Calculated properties

Within r²SCAN, PbFCl-type BaBrF is found to have a net magnetic moment μ of 0.00 Bohr magnetons per atom.

tetragonal TlGaTe2 (I4/mcm) was studied in r2SCAN+rVV10, where its net magnetic moment μ equals 0.00 Bohr magnetons per atom.

tetragonal CuNb2O6 (P42/mnm) was studied in r²SCAN, where its net magnetic moment μ equals 0.11 Bohr magnetons per atom.

cubic Li5Hf3Se8 (P4332) was studied in r2SCAN+rVV10, where its net magnetic moment μ equals 0.00 Bohr magnetons per atom.